Compound, Symmetry, Case, Theory, Remark, Result
VNbO4, "Cmmm, orthorhombic", (010)-layered antiferromagnetic order, HSE03, -, largest atomic spin magnetic moment 1.459 Bohr magnetons
Ag5AuSn2, Pmm2, -, r²SCAN, -, density ρ 10.73 g/cm^3; average nearest-neighbour interatomic distance 2.939 Å; a 4.806 Å; lattice parameter b 5.951 Å; c lattice constant 5.271 Å; average of the 12 shortest interatomic distances from the Au site 2.991 Å
Fe6PtNi, P4/mmm, -2.25% biaxial strain in the (110) plane, GGA-PBEsol, -, volume per atom 11.6 Å³ per atom
WTa6, "Fmmm, orthorhombic", -, EAM (force field), without LO-TO splitting, highest Γ-point phonon frequency 185 1/cm
Ba2SnTiO6, "P4/mmm, tetragonal", +2% [100] uniaxial strain, r2SCAN+rVV10, -, calculated lowest direct band-gap energy E_dir 2.329 eV
zircon (ZrSiO4), -, -3% [110] uniaxial strain, rigid-ion Morse (force field), -, E_strain 6.309 meV per atom; applied uniaxial stress (σ > 0 for tension) -6.035 GPa
In5GaP6, "P-4m2, tetragonal", -, PET-OMat-S+D3(BJ) (machine-learned potential), without LO-TO splitting, highest Γ-point phonon frequency 344 1/cm
Cu2GaAlO4, "P-3m1, trigonal", +1% [11-20] uniaxial strain, GGA-PBEsol, -, strain averaged over the two transverse directions -0.197 %